TlGeTe2 in P-421m by r2SCAN+rVV10 => cell volume per atom 34.6 Å^3/atom